crystal & symmetry & case & theory & remark & electron effective mass [m₀] \\
\hline
In2Al5Sb7 & R3m & - & MGGAC & - & 0.34 \\
YScO$_{4}$ & Cm, No. 8 & - & SOGGA & doubtful & 1.76 \\
KNa$_{2}$AuS$_{2}$ & Pnnm, No. 58 & - & hybrid DFT (HSE06) & - & 0.78 \\
GaAl$_{2}$N$_{3}$ & I$\bar{4}$m2, No. 119 & (001) in-plane biaxial strain of -3%, no out-of-plane cell relaxation & DFT (PBEsol) & - & 0.38 \\
Sr$_{2}$Mn$_{2}$OSe$_{2}$F$_{2}$ & I4/mmm, No. 139 & - & HISS & - & 0.55 \\
Ba$_{4}$MgTe$_{5}$ & R$\bar{3}$m, No. 166 & - & DFT (r2SCAN) & - & 0.40 \\
LiThNTe & R-3m & - & optPBE-vdW & - & 0.48 \\
Ca$_{2}$TlIO$_{6}$ & R3, No. 146 & - & hybrid DFT (HSE06) & - & 0.92 \\
RbLiMgO$_{2}$ & C2/m, No. 12 & - & PBEsol+D3 & - & 0.38 \\
Al$_{2}$Si$_{2}$SO$_{5}$ & Cm, No. 8 & - & DFT (PBEsol) & doubtful & 1.27 \\
Al$_{4}$PAsSb$_{2}$ & Amm2, No. 38 & - & TM & - & 0.22 \\
Al$_{4}$P$_{3}$As & Amm2, No. 38 & - & optB86b-vdW & - & 0.31 \\